Calculated properties

[r²SCAN+rVV10//rev-vdW-DF2] the reaction Ru(EtCp)(dmpd)* → Ru(cyclo[C(CHCH3)CHCHCHCH])(dmpd)* + H* on Ru(0001) precovered with 10.1 H per nm², 1.59 nm² cell, dmpd: 2,4-dimethylpentadienyl (remark: the same calculation in rev-vdW-DF2 missed its lab check on clean surfaces' barriers; the search may have missed a lower arrangement of the layer; any barrier to entering the layer is left out): energy of the activated complex relative to the reactant in the gas phase = -1.20 eV
[r²SCAN+rVV10//rev-vdW-DF2] H2O2* → 2 OH* step on Rh(111) bearing an adlayer of 6.0 CH3C/nm², 1.01 nm² cell (remark: the same calculation in rev-vdW-DF2 missed its lab check on clean surfaces' barriers; any barrier to entering the layer is left out; the slab's lower magnetic state isn't used): energy of the activated complex relative to the reactant in the gas phase = -0.66 eV
[optB88-vdW//rev-vdW-DF2] N2_ads → 2 N_ads on Ir(111) (NH precoverage = 3.9 nm⁻²), 1.03 nm² cell (remark: the same calculation in rev-vdW-DF2 missed its lab check on clean surfaces' barriers; the barrier may be far too high, as the path may not begin at the reactant's lowest pose; counts from the reactant's rearranged layer; the top may be too high, as its layer is in a higher form than the reactant's; the search may have missed a lower arrangement of the layer): energy of the activated complex relative to the reactant in the gas phase = 2.44 eV, ΔΔE_TS (covered − clean, each vs. gas phase) = 0.50 eV
[optB88-vdW//rev-vdW-DF2] MoO2Cl2* → MoOCl2* + O* on Mo(110) precovered with 5.3 H/nm², 1.12 nm² cell (remark: the same calculation in rev-vdW-DF2 missed its lab check on clean surfaces' barriers): energy of the activated complex relative to the reactant in the gas phase = -4.59 eV, ΔΔE_TS (covered − clean, each vs. gas phase) = 0.12 eV
[r²SCAN+rVV10//rev-vdW-DF2] the reaction Al(CH3CH(CH2)CH3)3* → Al(CH3CH(CH2)CH3)2* + CH3CH(CH2)CH3* on Al-terminated θ-CuAl2(001) precovered with 1.6 dmap per nm², 1.83 nm² cell, dmap: 1-dimethylamino-2-propoxide (remark: the same calculation in rev-vdW-DF2 missed its lab check on clean surfaces' barriers; the surface itself rearranges; the layer rearranges into a higher form than its reference, and a lower one may exist): energy of the activated complex relative to the reactant in the gas phase = -0.61 eV
[RPBE//rev-vdW-DF2] Al(CH3CH(CH2)CH3)2(Me-amd)* → Al(CH3CH(CH2)CH3)(Me-amd)* + CH3CH(CH2)CH3* on the Al/Co-terminated CoAl(110) surface, Me-amd: N,N'-dimethylacetamidinate (remark: the saddle has no imaginary mode on a rigid slab): energy of the activated complex relative to the reactant in the gas phase = 1.18 eV
[RPBE//rev-vdW-DF2] AlHCl2(ads) → AlCl2(ads) + H(ads) on IrAl(110) with mixed Al/Ir termination: energy of the activated complex relative to the reactant in the gas phase = -2.13 eV
[optB88-vdW//rev-vdW-DF2] dissociation of adsorbed SiH4 into adsorbed SiH3 and H on O-covered, Si-terminated tetragonal MoSi2(112) (12.1 O nm⁻²), 1.24 nm² cell (remark: the same calculation in rev-vdW-DF2 missed its lab check on clean surfaces' barriers; the layer has a lower arrangement that the search missed; the barrier may be too high, as the path starts above the reactants' lowest state; the surface itself rearranges; the layer rearranges into a higher form than its reference, and a lower one may exist; may include a further rebuilding of the surface): energy of the activated complex relative to the reactant in the gas phase = 1.02 eV
[rev-vdW-DF2] SiH3OC(CH3)(CHC(CH3)(O))(a) → SiH2OC(CH3)(CHC(CH3)(O))(a) + H(a) on NiSi2 (111) with Si termination (remark: this method missed its lab check): energy of the activated complex relative to the reactant in the gas phase = -1.00 eV
[RPBE//rev-vdW-DF2] reaction NbH3Cp2* → NbH2Cp2* + H* on Si-terminated NbSi2(10-12) precovered with 4.9 I per nm², 2.05 nm² cell (remark: the barrier may be far too high, as the path may not begin at the reactant's lowest pose; the layer rearranges into a higher form than its reference, and a lower one may exist): energy of the activated complex relative to the reactant in the gas phase = 3.18 eV, ΔΔE_TS (covered − clean, each vs. gas phase) = 2.56 eV
[optB88-vdW//rev-vdW-DF2] elementary step Si3H8* → SiH3SiH2* + SiH3* over silicon-terminated ZrSi2(021) indexed with c < a < b (remark: the same calculation in rev-vdW-DF2 missed its lab check; the saddle is mainly another motion than the bond's breaking): energy of the activated complex relative to the reactant in the gas phase = -0.63 eV
[RPBE//rev-vdW-DF2] decomposition of HCN* into CN* and H* over Si/Ti-terminated TiSi2(131) in the C54 phase (lattice constants ordered a < b < c): energy of the activated complex relative to the reactant in the gas phase = -0.65 eV